Simulation summary

According to r2SCAN molecular dynamics, one impact of a neutral 25 eV Cl atom on free sheet of graphene (incident along the normal, on a line that passes 1.10 Å from C at the top and 1.11 Å from C at the top, slab at 0 K, depths below the host's highest atom, negative above it) (remark: one trajectory, not a mean) has a projectile depth at 0.8 fs of -3.26 Å, a projectile depth at 6 fs of -2.63 Å, a projectile depth at 11.3 fs of -2.01 Å, a projectile depth at 17.7 fs of -1.33 Å, a projectile depth at 23.3 fs of -0.88 Å and a projectile depth at 26.9 fs of -0.70 Å.
At the r2SCAN molecular dynamics level, one impact of a neutral 25 eV Xe atom on Br-passivated 2×1 Si(100) surface with each dimer atom capped by a single Br (θ_i = 0°, b = 0.93 Å from Br at +2.1 Å and 0.70 Å from Si at 0 Å relative to the top, T_slab = 0 K, depth positive below the host's top atom and negative above) (remark: one trajectory, not a mean) shows a projectile depth at 1.3 fs of -6.22 Å, a projectile depth at 11.6 fs of -5.60 Å, a projectile depth at 22.3 fs of -4.95 Å, a projectile depth at 33.3 fs of -4.30 Å, a projectile depth at 45.7 fs of -3.67 Å and a projectile depth at 48.7 fs of -3.55 Å.
At the r2SCAN molecular dynamics level, one impact of a neutral 50 eV Ar atom on amorphous SiO2 with 1.4 free OH groups per nm² (incident along the normal, aimed at a point 0.1 Å from the highest Si atom, on a line that passes 1.28 Å from O at the top and 1.96 Å from H 0.1 Å above the top, slab at 0 K, depths below the host's highest atom, negative above it) (remark: the slab is thin for this impact; one trajectory, not a mean; a learned potential made the glass) shows a projectile depth at 0.8 fs of -3.07 Å, a projectile depth at 5 fs of -2.42 Å, a projectile depth at 9.2 fs of -1.78 Å, a projectile depth at 13.6 fs of -1.13 Å, a projectile depth at 18.4 fs of -0.50 Å and a projectile depth at 20.9 fs of -0.27 Å.
At the r2SCAN molecular dynamics level, one impact of a neutral 25 eV Ar atom on adsorbate-free monoclinic HfO2(-111) (angle of incidence 75° (normal = 0°), 1.67 Å from Hf 0.9 Å below the top and 1.94 Å from O 0.4 Å below the top, 0 K, depth below the topmost host atom, negative for positions above it) (remark: one trajectory, not a mean) shows a projectile depth at 170.4 fs of -3.45 Å.
At the r2SCAN molecular dynamics level, one impact of a neutral 15 eV Ar atom on bare germanium (100) with p(2×2) dimer buckling (incident along the normal, aimed at a point 0.1 Å from the middle of the widest gap between the top atoms, on a line that passes 1.88 Å from Ge 1.6 Å below the top and 0.26 Å from Ge 3.0 Å below the top, slab at 0 K, depth below the host's uppermost atom (above it counts as negative)) (remark: one trajectory, not a mean) shows a projectile depth at 1.3 fs of -2.24 Å, a projectile depth at 8.9 fs of -1.59 Å, a projectile depth at 16.6 fs of -0.94 Å, a projectile depth at 24.3 fs of -0.29 Å, a projectile depth at 32.4 fs of 0.35 Å and a projectile depth at 41.9 fs of 0.98 Å.
At the r2SCAN molecular dynamics level, one impact of a neutral 25 eV Ar atom on β-Si3N4(0001), 6.0 nm⁻² NH2 + 6.0 nm⁻² NH, + 2.7 nm⁻² HCl (perpendicular incidence, aimed 0.1 Å off the highest Si atom, path 1.66 Å from H (4.3 Å above the top) and 1.73 Å from N (3.3 Å above the top), substrate at 0 K, depths from the host's highest atom, positive downward, negative above) (remark: one trajectory, not a mean) shows a projectile depth at 1.2 fs of -6.81 Å, a projectile depth at 7.1 fs of -6.16 Å, a projectile depth at 13 fs of -5.51 Å, a projectile depth at 18.9 fs of -4.86 Å, a projectile depth at 25 fs of -4.23 Å and a projectile depth at 31.2 fs of -3.61 Å.